Compound, System, Method, Remark, Result
antiparallel MoSe2-on-WSe2 heterobilayer with AbA CbC stacking, "sites lettered from the bottom, anions in capitals, strained to a common lattice, in an applied vertical field D/ε0, positive upward, atoms held fixed, steps are vacuum above minus below, without the applied field's own drop", LDA, not checked against measurements, potential step at an applied field of -2 V/nm -2296.2 mV; potential step at an applied field of -1 V/nm -1168.7 mV; potential step at an applied field of -0.4 V/nm -492.2 mV; potential step at an applied field of 0 V/nm -41.5 mV; potential step at an applied field of 0.4 V/nm 409.2 mV; potential step at an applied field of 1 V/nm 1085.3 mV
parallel-stacked bilayer H-MoTe2 (AbA BcB), "site letters run upward, anions uppercase, external field D/ε0 measured along the upward normal, nuclei fixed, step = V_above − V_below in vacuum once the external field's own potential is taken out", r2SCAN+rVV10, not checked against measurements, potential step at an applied field of -2 V/nm -2564.7 mV; potential step at an applied field of -1 V/nm -1308.0 mV; potential step at an applied field of -0.4 V/nm -554.4 mV; potential step at an applied field of 0 V/nm -51.7 mV; potential step at an applied field of 0.4 V/nm 450.8 mV; potential step at an applied field of 1 V/nm 1204.5 mV
AbbA BccB-stacked parallel InSe bilayer, "site letters run upward, anions uppercase, external field D/ε0 measured along the upward normal, nuclei fixed, step = V_above − V_below in vacuum once the external field's own potential is taken out", rev-vdW-DF2, not checked against measurements, potential step at an applied field of -2 V/nm -2977.7 mV; potential step at an applied field of -1 V/nm -1493.2 mV; potential step at an applied field of -0.4 V/nm -603.0 mV; potential step at an applied field of 0 V/nm -9.4 mV; potential step at an applied field of 0.4 V/nm 584.1 mV; potential step at an applied field of 1 V/nm 1474.3 mV
a 4-layer stack of MoSe2 in AbA BcB AbA BcB stacking, "sites lettered from the bottom, anions in capitals, in an applied vertical field D/ε0, positive upward, atoms held fixed, steps are vacuum above minus below, without the applied field's own drop", HSE06 on r2SCAN+rVV10 geometries, not checked against measurements, potential step at an applied field of -2 V/nm -4477.1 mV; potential step at an applied field of 0 V/nm -46.6 mV; potential step at an applied field of 2 V/nm 4383.7 mV
3-layer stack of BN in Ab Bc Ca stacking, "site letters run upward, anions uppercase, external field D/ε0 measured along the upward normal, nuclei fixed, step = V_above − V_below in vacuum once the external field's own potential is taken out", LDA, not checked against measurements, potential step at an applied field of -2 V/nm -948.8 mV; potential step at an applied field of -1 V/nm -325.0 mV; potential step at an applied field of -0.4 V/nm 49.3 mV; potential step at an applied field of 0 V/nm 299.0 mV; potential step at an applied field of 0.4 V/nm 548.9 mV; potential step at an applied field of 1 V/nm 923.9 mV
AbbA BccB-stacked parallel GaS bilayer, "site letters run upward, anions uppercase, external field D/ε0 measured along the upward normal, nuclei fixed, step = V_above − V_below in vacuum once the external field's own potential is taken out", r2SCAN+rVV10, not checked against measurements, potential step at an applied field of -2 V/nm -2492.6 mV; potential step at an applied field of -1 V/nm -1251.3 mV; potential step at an applied field of -0.4 V/nm -506.7 mV; potential step at an applied field of 0 V/nm -10.3 mV; potential step at an applied field of 0.4 V/nm 486.2 mV; potential step at an applied field of 1 V/nm 1230.7 mV
α-In2Se3-type monolayer of In2Se3 in its polar form, "the polar form is taken with its fourfold metal below and sixfold above, in an applied vertical field D/ε0, positive upward, atoms held fixed, steps are vacuum above minus below, without the applied field's own drop", r2SCAN+rVV10, not checked against measurements, potential step at an applied field of -2 V/nm -3038.7 mV; potential step at an applied field of -1 V/nm -2200.7 mV; potential step at an applied field of -0.4 V/nm -1697.9 mV; potential step at an applied field of 0 V/nm -1362.6 mV; potential step at an applied field of 0.4 V/nm -1027.4 mV; potential step at an applied field of 1 V/nm -524.3 mV
4L WSe2 (AbA/BcB/AbA/BcB), "site letters run upward, anions uppercase, external field D/ε0 measured along the upward normal, nuclei fixed, step = V_above − V_below in vacuum once the external field's own potential is taken out", LDA, not checked against measurements, potential step at an applied field of -2 V/nm -4569.2 mV; potential step at an applied field of -1 V/nm -2317.3 mV; potential step at an applied field of -0.4 V/nm -967.5 mV; potential step at an applied field of 0 V/nm -67.3 mV; potential step at an applied field of 0.4 V/nm 832.8 mV; potential step at an applied field of 1 V/nm 2181.5 mV
an antiparallel bilayer of PtS2 in AbC AcB stacking, "sites lettered from the bottom, anions in capitals, in an applied vertical field D/ε0, positive upward, atoms held fixed, steps are vacuum above minus below, without the applied field's own drop", r2SCAN+rVV10, not checked against measurements, potential step at an applied field of -2 V/nm -1728.1 mV; potential step at an applied field of -1 V/nm -816.0 mV; potential step at an applied field of -0.4 V/nm -269.0 mV; potential step at an applied field of 0 V/nm 95.7 mV; potential step at an applied field of 0.4 V/nm 460.3 mV; potential step at an applied field of 1 V/nm 1007.3 mV
α-In2Se3-type monolayer of In2S3 in its polar form, "the polar form is taken with its fourfold metal below and sixfold above, in an applied vertical field D/ε0, positive upward, atoms held fixed, steps are vacuum above minus below, without the applied field's own drop", HSE06 on r2SCAN+rVV10 geometries, not checked against measurements, potential step at an applied field of -2 V/nm -3213.3 mV; potential step at an applied field of 0 V/nm -1691.3 mV; potential step at an applied field of 2 V/nm -167.2 mV
α-In2Se3-type monolayer of Ga2Se3 in its polar form, "the polar form is taken with its fourfold metal below and sixfold above, in an applied vertical field D/ε0, positive upward, atoms held fixed, steps are vacuum above minus below, without the applied field's own drop", GGA-PBEsol, not checked against measurements, potential step at an applied field of -2 V/nm -2813.9 mV; potential step at an applied field of -1 V/nm -1995.6 mV; potential step at an applied field of -0.4 V/nm -1504.4 mV; potential step at an applied field of 0 V/nm -1176.9 mV; potential step at an applied field of 0.4 V/nm -849.4 mV; potential step at an applied field of 1 V/nm -357.9 mV
4L MoS2 (AbA/BcB/AbA/BcB), "site letters run upward, anions uppercase, external field D/ε0 measured along the upward normal, nuclei fixed, step = V_above − V_below in vacuum once the external field's own potential is taken out", rev-vdW-DF2, not checked against measurements, potential step at an applied field of -2 V/nm -4252.2 mV; potential step at an applied field of -1 V/nm -2157.3 mV; potential step at an applied field of -0.4 V/nm -900.8 mV; potential step at an applied field of 0 V/nm -62.9 mV; potential step at an applied field of 0.4 V/nm 774.8 mV; potential step at an applied field of 1 V/nm 2031.4 mV
4-layer-thick WS2 sheet with an AbA-BcB-CaC-AbA stacking arrangement, "site letters run upward, anions uppercase, external field D/ε0 measured along the upward normal, nuclei fixed, step = V_above − V_below in vacuum once the external field's own potential is taken out", r2SCAN+rVV10, not checked against measurements, potential step at an applied field of -2 V/nm -4245.0 mV; potential step at an applied field of -1 V/nm -2203.7 mV; potential step at an applied field of -0.4 V/nm -978.7 mV; potential step at an applied field of 0 V/nm -162.1 mV; potential step at an applied field of 0.4 V/nm 654.5 mV; potential step at an applied field of 1 V/nm 1879.2 mV
α-In2Se3-type monolayer of Ga2S3 in its polar form, "the polar form is taken with its fourfold metal below and sixfold above, in an applied vertical field D/ε0, positive upward, atoms held fixed, steps are vacuum above minus below, without the applied field's own drop", r2SCAN+rVV10, not checked against measurements, potential step at an applied field of -2 V/nm -3070.0 mV; potential step at an applied field of -1 V/nm -2333.2 mV; potential step at an applied field of -0.4 V/nm -1891.1 mV; potential step at an applied field of 0 V/nm -1596.5 mV; potential step at an applied field of 0.4 V/nm -1302.2 mV; potential step at an applied field of 1 V/nm -858.8 mV
"bilayer ZrSe2 (antiparallel, AbC AcB stacking)", "site letters run upward, anions uppercase, external field D/ε0 measured along the upward normal, nuclei fixed, step = V_above − V_below in vacuum once the external field's own potential is taken out", rev-vdW-DF2, not checked against measurements, potential step at an applied field of -2 V/nm -2042.3 mV; potential step at an applied field of -1 V/nm -976.3 mV; potential step at an applied field of -0.4 V/nm -337.0 mV; potential step at an applied field of 0 V/nm 89.3 mV; potential step at an applied field of 0.4 V/nm 515.7 mV; potential step at an applied field of 1 V/nm 1155.3 mV